At the HSE06 level, LaAs2 (space group P21/c) shows a theoretical min. direct gap of 1.241 eV.